DFT results

According to r2SCAN+D3(BJ)-ATM, orthorhombic Zn5MgGeO8 (Immm) has an energy of formation of -1.82 eV per atom.
According to MACE-MPA-0 (machine-learned potential), monoclinic Zr2HfGeO8 (P2/m) has an energy of formation of -3.07 eV per atom.
At the r2SCAN-L level, Au5Si (P-62m) shows an energy of formation of 0.16 eV per atom.
At the HSE06 level, orthorhombic Ta3ZrGe2 (Fmm2) shows an energy of formation of -0.50 eV per atom.
According to r2SCAN, tetragonal MgAuCa2 (P4/mmm) has an energy of formation of -0.38 eV per atom.
According to r2SCAN, HfTiPd (P4/nmm) has an energy of formation of -0.48 eV per atom.
According to mBEEF, rhombohedral CaSrPBr (R3m) has an energy of formation of -1.80 eV per atom.
According to HSE06, tetragonal AlVTa2N2 (P4/nmm) has an energy of formation of -0.77 eV per atom.